Computed values

SrAuP (space group P-6m2, No. 187) by PET-OMAD-S (machine-learned potential) → bulk modulus 68 GPa
YZrPb (space group P4/nmm, No. 129) by SevenNet-0 (machine-learned potential) → bulk modulus 71 GPa